Within r2SCAN+rVV10, amorphous Si45Ba30B18La7 oxide (remark: a learned potential made the glass) is found to have a constant-volume specific heat (harmonic approximation, 500 K) of 0.581 J/(g K) and a constant-volume specific heat (harmonic approximation, 600 K) of 0.611 J/(g K).

Fe76Si13B9Zr2 glass was studied in r²SCAN (remark: a learned potential made the glass), where its constant-volume specific heat (harmonic approximation, 100 K) equals 0.240 J/(g K), its constant-volume specific heat (harmonic approximation, 150 K) equals 0.338 J/(g K), its constant-volume specific heat (harmonic approximation, 200 K) equals 0.394 J/(g K), its constant-volume specific heat (harmonic approximation, 250 K) equals 0.427 J/(g K), its constant-volume specific heat (harmonic approximation, 300 K) equals 0.448 J/(g K) and its constant-volume specific heat (harmonic approximation, 400 K) equals 0.472 J/(g K).

amorphous Si63Ge27Na10 oxide was studied in r2SCAN+rVV10 (remark: a learned potential made the glass), where its constant-volume specific heat (harmonic approximation, 100 K) equals 0.257 J/(g K), its constant-volume specific heat (harmonic approximation, 150 K) equals 0.388 J/(g K), its constant-volume specific heat (harmonic approximation, 200 K) equals 0.494 J/(g K), its constant-volume specific heat (harmonic approximation, 250 K) equals 0.581 J/(g K), its constant-volume specific heat (harmonic approximation, 300 K) equals 0.653 J/(g K) and its constant-volume specific heat (harmonic approximation, 400 K) equals 0.761 J/(g K).

amorphous Si87Mg13 oxynitride with 80% N was studied in r2SCAN+rVV10 (remark: a learned potential made the glass), where its constant-volume specific heat (harmonic approximation, 500 K) equals 0.970 J/(g K) and its constant-volume specific heat (harmonic approximation, 600 K) equals 1.04 J/(g K).

Within r2SCAN+rVV10, amorphous HfO2-doped TiO2 (22 mol% HfO2) (remark: a learned potential made the glass) is found to have a constant-volume specific heat (harmonic approximation, 100 K) of 0.182 J/(g K), a constant-volume specific heat (harmonic approximation, 150 K) of 0.295 J/(g K), a constant-volume specific heat (harmonic approximation, 200 K) of 0.385 J/(g K), a constant-volume specific heat (harmonic approximation, 250 K) of 0.453 J/(g K), a constant-volume specific heat (harmonic approximation, 300 K) of 0.504 J/(g K) and a constant-volume specific heat (harmonic approximation, 400 K) of 0.569 J/(g K).

amorphous ZnO-Ga2O3 (molar ratio 80.2:19.8) was studied in r2SCAN+rVV10 (remark: a learned potential made the glass), where its constant-volume specific heat (harmonic approximation, 500 K) equals 0.572 J/(g K) and its constant-volume specific heat (harmonic approximation, 600 K) equals 0.589 J/(g K).

Within r2SCAN+rVV10, amorphous In2O3-SnO2-ZnO-ZrO2 (molar ratio 20.5:34.9:34.9:9.6) (remark: a learned potential made the glass) is found to have a constant-volume specific heat (harmonic approximation, 500 K) of 0.462 J/(g K) and a constant-volume specific heat (harmonic approximation, 600 K) of 0.475 J/(g K).

amorphous Al2O3-B2O3-SiO2-ZrO2 (molar ratio 23.4:22.6:36.5:17.5) was studied in r2SCAN+rVV10 (remark: a learned potential made the glass), where its constant-volume specific heat (harmonic approximation, 100 K) equals 0.259 J/(g K), its constant-volume specific heat (harmonic approximation, 150 K) equals 0.403 J/(g K), its constant-volume specific heat (harmonic approximation, 200 K) equals 0.525 J/(g K), its constant-volume specific heat (harmonic approximation, 250 K) equals 0.628 J/(g K), its constant-volume specific heat (harmonic approximation, 300 K) equals 0.713 J/(g K) and its constant-volume specific heat (harmonic approximation, 400 K) equals 0.840 J/(g K).

amorphous Al2O3-MgO-HfO2-SiO2 (molar ratio 25.8:34:22.6:17.6) was studied in r2SCAN+rVV10 (remark: a learned potential made the glass), where its constant-volume specific heat (harmonic approximation, 100 K) equals 0.185 J/(g K), its constant-volume specific heat (harmonic approximation, 150 K) equals 0.305 J/(g K), its constant-volume specific heat (harmonic approximation, 200 K) equals 0.405 J/(g K), its constant-volume specific heat (harmonic approximation, 250 K) equals 0.485 J/(g K), its constant-volume specific heat (harmonic approximation, 300 K) equals 0.547 J/(g K) and its constant-volume specific heat (harmonic approximation, 400 K) equals 0.632 J/(g K).

amorphous ZnO-GeO2 (molar ratio 79:21) was studied in r2SCAN+rVV10 (remark: a learned potential made the glass), where its constant-volume specific heat (harmonic approximation, 100 K) equals 0.236 J/(g K), its constant-volume specific heat (harmonic approximation, 150 K) equals 0.332 J/(g K), its constant-volume specific heat (harmonic approximation, 200 K) equals 0.404 J/(g K), its constant-volume specific heat (harmonic approximation, 250 K) equals 0.458 J/(g K), its constant-volume specific heat (harmonic approximation, 300 K) equals 0.497 J/(g K) and its constant-volume specific heat (harmonic approximation, 400 K) equals 0.547 J/(g K).

Within r2SCAN+rVV10, amorphous Ge46Te41Se13 (remark: a learned potential made the glass) is found to have a constant-volume specific heat (harmonic approximation, 100 K) of 0.199 J/(g K), a constant-volume specific heat (harmonic approximation, 150 K) of 0.228 J/(g K), a constant-volume specific heat (harmonic approximation, 200 K) of 0.241 J/(g K), a constant-volume specific heat (harmonic approximation, 250 K) of 0.247 J/(g K), a constant-volume specific heat (harmonic approximation, 300 K) of 0.251 J/(g K) and a constant-volume specific heat (harmonic approximation, 400 K) of 0.255 J/(g K).

amorphous Hf55Si26Al19 oxide was studied in r2SCAN+rVV10 (remark: a learned potential made the glass), where its constant-volume specific heat (harmonic approximation, 100 K) equals 0.139 J/(g K), its constant-volume specific heat (harmonic approximation, 150 K) equals 0.211 J/(g K), its constant-volume specific heat (harmonic approximation, 200 K) equals 0.271 J/(g K), its constant-volume specific heat (harmonic approximation, 250 K) equals 0.319 J/(g K), its constant-volume specific heat (harmonic approximation, 300 K) equals 0.356 J/(g K) and its constant-volume specific heat (harmonic approximation, 400 K) equals 0.407 J/(g K).